Al12GeP7As2Sb2 (P1) (dopants close together) was studied in r2SCAN+SOC (remark: doubtful: it includes the strain energy of another functional's geometry), where its defect pairing energy (negative when pairing is favourable) equals -0.222 eV. Within PET-MAD-S 1.6 (machine-learned potential), Cd5CuZnSTe6 (P1) (dopants close together) (remark: doubtful: a label or description may not fit the structure that was computed) is found to have a defect pairing energy (negative when pairing is favourable) of 0.169 eV. Within PET-OMat-S (machine-learned potential), Ga19Pb2N9P12 (Cm) (middle pair) (remark: doubtful: the cells may differ in a second way, such as a distortion that only some of them made, so their differences needn't come from the stated change) is found to have a defect pairing energy (negative when pairing is favourable) of 0.008 eV. Al16P10SiAs5 (P1) (intermediate defect pair) was studied in HSE06 (remark: doubtful: it includes the strain energy of another functional's geometry), where its defect pairing energy (negative when pairing is favourable) equals -0.225 eV. In6ReSe7 (P1) (intermediate defect pair) was studied in r2SCAN (remark: doubtful: it includes the strain energy of another functional's geometry), where its defect pairing energy (negative when pairing is favourable) equals -0.248 eV. Within r2SCAN+rVV10, Ge14Sb2Se19 (P1) (dopants close together) (remark: doubtful: the cells may differ in a second way, such as a distortion that only some of them made, so their differences needn't come from the stated change) is found to have a defect pairing energy (negative when pairing is favourable) of -0.238 eV. Within r2SCAN+rVV10, Sr2NiPt5Ga8 (Cm) (intermediate defect pair) (remark: doubtful: the reference from which the result counts may be unsound) is found to have a defect pairing energy (negative when pairing is favourable) of -0.282 eV. Within HSE06, Al27Cu2Ni16 (Cm) (intermediate defect pair) (remark: doubtful: it includes the strain energy of another functional's geometry) is found to have a defect pairing energy (negative when pairing is favourable) of 0.007 eV.